Simulation summary

crystal, space group, case, method, remark, result
germanium difluoride, P2₁2₁2₁, -0.5% (100) biaxial strain, HSE06@PBE, -, calculated bandgap 5.17 eV
Fe3ZnC, Pm-3m, -, PW91, -, N(E) within ~0.2 eV of E_F 0.686 states/eV per atom; electron spin polarization in an energy window around E_F -68.35 %; maximum local spin moment 1.395 Bohr magnetons
Mg5S3Te2, R3m, -, PBEsol+D3, -, calculated bandgap 1.31 eV
palladium(II) selenide, P4₂/m, +1.5% (001) biaxial strain, DFT-PBE, doubtful, N(E) within ~0.4 eV of E_F 0.260 states/eV per atom